Within transition-state theory on rev-vdW-DF2//r2SCAN+rVV10, a full inhibitor layer of N,N-dimethylaniline (bound by PhNMe2 → PhNMe2*) on a-Al2O3 (7.2 OH/nm²) (A = 1.11 nm², θ = 0.9 molecules nm⁻²) (remark: r2SCAN+rVV10 missed its lab check on layers' densities and losses; another form might fill its gaps; one patch of a glass that a learned potential made; the slab has a lower form; this layer may not form) is found to have a log10 of the rate constant of molecular desorption in s⁻¹ (150 °C) of 6.0, a log10 of the rate constant of molecular desorption in s⁻¹ (250 °C) of 8.6, a log10 of the rate constant of molecular desorption in s⁻¹ (350 °C) of 10.3 and a log10 of the rate constant of molecular desorption in s⁻¹ (450 °C) of 11.5. Within transition-state theory on optB88-vdW//r2SCAN+rVV10, WF6 adsorbed on a full inhibitor layer of (dimethylamino)trimethylsilane (bound by SiMe3(NMe2) + H* → SiC3H9* + C2H7N; 2.8 per nm²) on a-SiO2 (4.1 OH/nm²) (supercell area of 1.45 nm²) (remark: not checked against measurements; one patch of a glass that a learned potential made; the slab has a lower form; with estimated vibrations) is found to have a log10 of the rate constant of molecular desorption in s⁻¹ (250 °C) of 12.7. Within transition-state theory on HSE06-D3(BJ)//r2SCAN+rVV10, MoO2Cl2 adsorbed on a full inhibitor layer of CF3C2H4SH (bound by CF3C2H4SH + NH2* → C3H4SF3* + NH3; 3.4 per nm²) on amorphous Si3N4 surface with 4.3 NH2 nm⁻² and 4.3 NH nm⁻² (supercell area of 1.16 nm²) (remark: not checked against measurements; one patch of a glass that a learned potential made; the slab has a lower form; with estimated vibrations) is found to have a log10 of the rate constant of molecular desorption in s⁻¹ (250 °C) of 12.8. Tricarbonyl(trimethylenemethane)ruthenium adsorbed on a full inhibitor layer of 1-hexyne (bound by BuCCH → C6H9* + ½ H2; 6.1 per nm²), less one molecule per cell, on bare Cu(111) surface (supercell area of 1.48 nm²) was studied in transition-state theory on optB88-vdW//r2SCAN+rVV10 (remark: not checked against measurements; with estimated vibrations), where its log10 of the rate constant of molecular desorption in s⁻¹ (150 °C) equals 11.1 and its log10 of the rate constant of molecular desorption in s⁻¹ (250 °C) equals 12.4. Within transition-state theory on rev-vdW-DF2//r2SCAN+rVV10, tetrakis(dimethylamido)hafnium adsorbed on a full inhibitor layer of (diethylamino)trimethylsilane (bound by SiMe3(NEt2) → SiC7H18N* + ½ H2; 2.0 per nm²) on bare W(110) surface (supercell area of 1.48 nm²) (remark: not checked against measurements; its electronic state is in doubt; with estimated vibrations) is found to have a log10 of the rate constant of molecular desorption in s⁻¹ (150 °C) of 12.0. Within transition-state theory on ωB97M-V//r2SCAN+rVV10, PCl3 adsorbed on H-covered Si0.5Ge0.5(100)-(2×1) in which both atoms of every dimer carry one H each (supercell area of 1.22 nm²) (remark: not checked against measurements; one random arrangement of the alloy) is found to have a log10 of the rate constant of molecular desorption in s⁻¹ (150 °C) of 12.3 and a log10 of the rate constant of molecular desorption in s⁻¹ (250 °C) of 13.0. Mo(CO)6 adsorbed on a full inhibitor layer of pivalic acid (bound by tBuCOOH → C5H9O* + O* + ½ H2; 2.6 per nm²) on bare Mo(110) surface (supercell area of 1.54 nm²) was studied in transition-state theory on r2SCAN+rVV10 (remark: not checked against measurements; with estimated vibrations), where its log10 of the rate constant of molecular desorption in s⁻¹ (150 °C) equals 12.3. Within transition-state theory on optB88-vdW//r2SCAN+rVV10, SiH4 adsorbed on H–Si(110) (every top-layer Si singly H-terminated) (supercell area of 1.25 nm²) (remark: not checked against measurements) is found to have a log10 of the rate constant of molecular desorption in s⁻¹ (150 °C) of 12.2, a log10 of the rate constant of molecular desorption in s⁻¹ (250 °C) of 12.5, a log10 of the rate constant of molecular desorption in s⁻¹ (350 °C) of 12.6 and a log10 of the rate constant of molecular desorption in s⁻¹ (450 °C) of 12.7. Within transition-state theory on r2SCAN+rVV10, (cyclopentadienyl)trimethoxohafnium adsorbed on AlN(0001) with three NH2 and one NH3 per four surface Al atoms (supercell area of 1.00 nm²) (remark: not checked against measurements; the polar slab has an unscreened field) is found to have a log10 of the rate constant of molecular desorption in s⁻¹ (150 °C) of 12.2. Within transition-state theory on r2SCAN+rVV10, HfI4 adsorbed on a full inhibitor layer of 3-hexyne (bound by hexyne → C6H9* + ½ H2; 3.2 per nm²), less one molecule per cell, on bare Ru(0001) surface (supercell area of 1.57 nm²) (remark: not checked against measurements; it binds more strongly between the inhibitors; with estimated vibrations) is found to have a log10 of the rate constant of molecular desorption in s⁻¹ (150 °C) of 12.5. Within transition-state theory on rev-vdW-DF2//r2SCAN+rVV10, tricarbonyl(trimethylenemethane)ruthenium adsorbed on a full inhibitor layer of acetylacetone (enol) (bound by Hacac + OH* → C5H7O2* + H2O; 2.8 per nm²), less one molecule per cell, on Cu2O(100) with bridging OH at an areal density of 5.6/nm², standing in for copper's native oxide (supercell area of 1.43 nm²) (remark: not checked against measurements; with estimated vibrations) is found to have a log10 of the rate constant of molecular desorption in s⁻¹ (150 °C) of 12.7.